DFT results

| formula | symmetry | theory | result |
|---|---|---|---|
| PdCuIn4 | #97 | r2SCAN | 11 component of the elastic stiffness tensor in Voigt notation 123 GPa; 12 component of the elastic stiffness tensor in Voigt notation 68.0 GPa; 13 component of the elastic stiffness tensor in Voigt notation 64.3 GPa; 33 component of the elastic stiffness tensor in Voigt notation 115 GPa; 44 component of the elastic stiffness tensor in Voigt notation 16.1 GPa; 66 component of the elastic stiffness tensor in Voigt notation 33.3 GPa |
| MgAg4In2 | #194 | r2SCAN | 11 component of the elastic stiffness tensor in Voigt notation 103 GPa; 12 component of the elastic stiffness tensor in Voigt notation 80.8 GPa; 13 component of the elastic stiffness tensor in Voigt notation 40.8 GPa; 33 component of the elastic stiffness tensor in Voigt notation 138 GPa; 44 component of the elastic stiffness tensor in Voigt notation 19.0 GPa |
| Ca6PtAu | #38 | r2SCAN | 11 component of the elastic stiffness tensor in Voigt notation 47.8 GPa; 12 component of the elastic stiffness tensor in Voigt notation 23.7 GPa; 13 component of the elastic stiffness tensor in Voigt notation 14.8 GPa; 22 component of the elastic stiffness tensor in Voigt notation 49.9 GPa; 23 component of the elastic stiffness tensor in Voigt notation 24.8 GPa; 33 component of the elastic stiffness tensor in Voigt notation 35.2 GPa |
| La2Mg4CoPd | Amm2 | r2SCAN | 11 component of the elastic stiffness tensor in Voigt notation 74.6 GPa; 12 component of the elastic stiffness tensor in Voigt notation 46.2 GPa; 13 component of the elastic stiffness tensor in Voigt notation 26.0 GPa; 22 component of the elastic stiffness tensor in Voigt notation 65.4 GPa; 23 component of the elastic stiffness tensor in Voigt notation 39.1 GPa; 33 component of the elastic stiffness tensor in Voigt notation 88.8 GPa |